Computed values

- gas-phase dissociative ionization e⁻ + La(iPr-fmd)3 → La(iPr-fmd)2 + iPr-fmd⁺ (rearranged) + 2 e⁻, iPr-fmd: N,N'-diisopropylformamidinato: PBE0-D3(BJ)//ωB97X-D3(BJ) (remark: not checked against measurements) thermochemical onset at 0 K 10.54 eV